| crystal | space group | system | method | remark | result |
|---|---|---|---|---|---|
| MgFeCr3AlO8 | R3m | F substituting for O (next to 3 Cr and 1 Fe), 1 in 16 | r2SCAN | not the ground state | net spin moment of the cell 25.08 μB |
| trigonal K₂NaAg₃C₆N₆ | P3̄1m | neutral N vacancy, 36-atom cell | PBEsol+D3(BJ) | - | net spin moment of the cell 3 μB |
| trigonal BaMnWO₆ | P312 | neutral O vacancy, 27-atom cell | r²SCAN+rVV10 | - | net spin moment of the cell 11 μB; largest spin moment on one atom 3.343 μB |
| rhombohedral RbTlBr₃ | R3̄ | Ba-for-Rb substitution, 1 in 6 | AM05 | doubtful: the moment doesn't fit the electron count, so bands are partly filled on this k-mesh | net spin moment of the cell 0.523 μB; largest spin moment on one atom 0.121 μB |
| tetragonal Sr₂CoGe₂O₇ | P4̄2₁m | Cu-for-Co substitution, 1 in 4 | PBEsol | - | net spin moment of the cell 10 μB; largest spin moment on one atom 2.494 μB |
| cubic Li₂MgSi | F4̄3m | neutral Li vacancy (next to 4 Li and 4 Mg), 64-atom cell | LDA | doubtful | net spin moment of the cell 0.915 μB |
| triclinic Cd₄Hg₂S₃Te₃ | P1 | neutral Te-on-Cd antisite defect (site 2 of 4), 24-atom cell | PBEsol | - | net spin moment of the cell 0.001 μB; largest spin moment on one atom 0.000 μB |
| monoclinic K₂HgSeTe | P2₁/m | Sb-for-Se substitution, 1 in 6 | AM05 | - | net spin moment of the cell 1 μB; largest spin moment on one atom 0.293 μB |
| monoclinic SrGe₂O₅ | C2/c | Ga-for-Ge substitution (6-fold site), 1 in 8 | r2SCAN | - | net spin moment of the cell 1 μB; largest spin moment on one atom 0.290 μB |
| monoclinic SrZrGe₂O₇ | C2 | Cl-for-O substitution (site 3 of 4), 1 in 21 | r2SCAN | - | net spin moment of the cell 1 μB; largest spin moment on one atom 0.153 μB |
| CaCr2HfO6 | R3 | Ni substituting for Cr (site 1 of 2), 1 in 8 | r2SCAN | - | net spin moment of the cell 0.003 μB; largest spin moment on one atom 2.494 μB |
| trigonal InAl₃P₂As₂ | P3m1 | neutral As vacancy (next to 4 Al), 32-atom cell | vdW-DF2 | doubtful | net spin moment of the cell 0.425 μB; largest spin moment on one atom 0.028 μB |